Computed values

* tetragonal CuNiCoTi (No. 99): PBEsol mean density of states in a window of roughly ±0.2 eV centred on EF 0.480 states/eV per atom, average electron speed at the Fermi level 2.133 10⁵ m/s, spin polarization near EF -19.64 %, Hill-averaged shear modulus GH 61.67 GPa, E_VRH 167.2 GPa, second-order elastic constant C11 225.2 GPa
* monoclinic WNb2S6 (No. 12): r2SCAN+D3(BJ) (remark: doubtful) mean density of states in a window of roughly ±0.2 eV centred on EF 0.300 states/eV per atom
* tetragonal Rh3Ru(100) surface (No. 139), film 5.7 angstroms in thickness: r2SCAN+rVV10 mean density of states in a window of roughly ±0.2 eV centred on EF 1.394 states/eV per atom
* tetragonal Ga4V2Zr(101) surface (No. 139), film 12.0 angstroms in thickness: PBEsol mean density of states in a window of roughly ±0.2 eV centred on EF 0.701 states/eV per atom